First-principles data

amorphous InGaZnO4 of low density (5.24 g/cm³), O atom (bonded to 4 In; 3.77 Å from the defect) at an O vacancy (charge +2; the missing O was bonded to 2 In and 2 Zn; nearest metals In at 2.0 Å, Zn at 2.2 Å, Zn at 2.3 Å, Ga at 3.4 Å and Ga at 3.8 Å) by DFT (r2SCAN) (remark: such values missed their lab check; a learned potential made the glass; includes a lasting rearrangement of the glass) → quadrupole coupling C_Q of ¹⁷O 1.50 MHz, field-gradient asymmetry η 0.87